Calculated properties

Q: What does CCSD(T)//ωB97X-D3(BJ) give for the reaction RuI(CO)2(g) + e⁻ → RuI(CO)⁻(g) + CO⁺(g) + e⁻ (remark: not checked against measurements)?
A: The thermochemical threshold energy at 0 K is 13.42 eV.